Simulation summary

Q: What does PET-MAD-S 1.6 (machine-learned potential) give for hafnium silicon selenide [#129]?
A: The G_VRH is 60.26 GPa, the aggregate Young's modulus Y (VRH) is 145.7 GPa, the second-order elastic constant C11 is 229.3 GPa, the second-order elastic constant C12 is 71.23 GPa, the second-order elastic constant C13 is 64.84 GPa and the second-order elastic constant C33 is 64.26 GPa.

Q: What does SevenNet-l3i5 (machine-learned potential) give for Mo9TiTa2 [#71]?
A: The G_VRH is 50.07 GPa, the aggregate Young's modulus Y (VRH) is 140.2 GPa, the Poisson's ratio from the Hill-averaged bulk and shear moduli is 0.400, the longitudinal sound velocity v_l (polycrystalline) is 5.258 km s⁻¹, the v_t (polycrystal) is 2.145 km s⁻¹ and the Debye temperature from elastic constants is 285.8 K.

Task: estimate the EAM (force field) result for WCu3 [Immm].
Answer: G_VRH 40.45 GPa, aggregate Young's modulus Y (VRH) 111.3 GPa, Poisson's ratio from the Hill-averaged bulk and shear moduli 0.376, longitudinal sound velocity v_l (polycrystalline) 4.175 km s⁻¹, v_t (polycrystal) 1.861 km s⁻¹ and Debye temperature from elastic constants 263.8 K

Task: estimate the SevenNet-0 (machine-learned potential) result for Be2Ge [#225].
Answer: G_VRH 18.54 GPa, aggregate Young's modulus Y (VRH) 52.01 GPa, second-order elastic constant C11 108.0 GPa, second-order elastic constant C12 79.59 GPa, second-order elastic constant C44 22.15 GPa and Poisson's ratio from the Hill-averaged bulk and shear moduli 0.403